In-Ga-Zn oxide (amorphous, 1:3:2 metal atomic ratio), O atom (bonded to 1 In and 2 Ga; 2.62 Å from the defect) at interstitial H (charge -1; as H on metal; nearest metals In at 1.8 Å, In at 2.3 Å, Ga at 2.4 Å, Ga at 2.7 Å and Ga at 3.1 Å)
functional: LAK on r2SCAN geometries
remark: such values missed their lab check; a learned potential made the glass; usually not the lowest form at this charge; includes a lasting rearrangement of the glass
¹⁷O C_Q: -5.53 MHz

a-LaAlO3, reaction Al-O + H2O → Al-OH + H-O of one molecule with one Al-O bond, at one 1.71 Å bond picked for a low transition state, with the attacked Al bonded to 4 O, and the leaving O to 1 Al and 2 La at angles of 128° and 130° to the bond
functional: PBE0-D3(BJ) on r2SCAN+rVV10 geometries
remark: the same calculation in r2SCAN+rVV10 missed its lab check on reaction energies; a learned potential made the glass; other bonds change too; the search is unsure in glasses with a metal; the attacked bond doesn't fully break; includes a lasting rearrangement of the glass
reaction energy relative to the gas-phase molecule and the pristine glass (negative = exothermic): -0.84 eV

H2 adsorbed on GaN(0001), with OH on three in four of the top Ga atoms and H2O on the rest, coverage 0.95 per nm², intact
functional: rev-vdW-DF2//r2SCAN+rVV10
remark: not checked against measurements; the slab has an unscreened polarization field; the surface is metastable, as it has a lower form
ΔE_ads (negative means binding): -0.07 eV

amorphous In-Zn oxide (In:Zn = 2:1), In atom (bonded to 4 O; 2.90 Å from the defect) at interstitial H (charge -1; as a hydroxyl; nearest metals Zn at 2.1 Å, Zn at 2.4 Å, In at 2.7 Å, In at 2.8 Å and In at 2.9 Å)
functional: HSE06 on r2SCAN geometries
remark: such values missed their lab check, which had only other elements; a learned potential made the glass; it may ionize in a larger cell; metals trap two of the electrons, and in HSE06 such forms are almost never as stable as charge +1
¹¹⁵In NQCC (C_Q): -370 MHz

IrSi (Pnma), vacancy-assisted Sn migration, on Si's site, paired with a vacancy of Si, axes b < a < c
functional: r²SCAN
Bader charge of Sn in the lowest-energy configuration: 0.91 e
Sn magnetic moment in the lowest-energy configuration: 0 Bohr magnetons
defect-induced volume change upon relaxation, lowest-energy state: 3.9 Å3
minimum Sn-Ir distance in the ground state: 2.58 Å
minimum Sn-Si distance in the ground state: 2.73 Å

AlN, Ga–S defect pair (Ga_Al–S_N), in its lowest form at each charge
functional: HSE
remark: not checked against measurements
ε(+1/0) − Ev: 5.17 eV
pressure coefficient of the (+1/0) transition level relative to the valence band maximum: 17 meV/GPa
pressure dependence of the (+1/0) level depth below EC, d(EC − ET)/dP: 27 meV/GPa

clean GaAs(110), reaction Zn(CH3)2(g) → ZnCH3* + CH3* (dissociative adsorption; ZnCH3 goes to the As atom and CH3 to the Ga atom) at two top atoms that face each other across a trough (bare Ga and bare As), 1.35 nm² cell
functional: r2SCAN+rVV10
length of the newly formed Zn-As bond in the product: 2.37 Å
length of the newly formed C-Ga bond in the product: 2.00 Å

amorphous Al2O3 with 7.2 OH per nm², C atom (bonded to 2 H and 2 C) of intact adsorbed (3-aminopropyl)triethoxysilane, coverage 0.45 per nm²
functional: HSE06 ΔSCF on r2SCAN+rVV10 geometries
remark: not checked against measurements; one small patch, and a learned potential made the glass; the surface is metastable, as it has a lower form
core-level C 1s binding-energy shift (relative to C bonded to 2 H and 2 C in gaseous APTES): 0.09 eV